An O atom (bonded to 1 In and 2 Ga; 3.16 Å from the defect) at an O vacancy holding one H (charge -1; as H on metal; the missing O was bonded to 3 In and 1 Ga; nearest metals In at 2.1 Å, In at 2.3 Å, Ga at 2.4 Å, In at 2.6 Å and Ga at 3.7 Å) in amorphous form of InGaZnO4 was studied in LAK on r2SCAN geometries (remark: such values missed their lab check; a learned potential made the glass; metals trap two of the electrons, and in HSE06 such forms are almost never as stable as charge +1), where its quadrupole coupling C_Q of ¹⁷O equals 5.11 MHz.